PbLa2S4 [Cc] | DD-r2SCANH with spin-orbit coupling | difference between the lowest direct and fundamental band gaps (E_dir − E_g) in DD-r2SCANH: 0.14 eV
Na5Co2Al3O10 [C2/m] | DD-r2SCANH | difference between the lowest direct and fundamental band gaps (E_dir − E_g) in DD-r2SCANH: 0.00 eV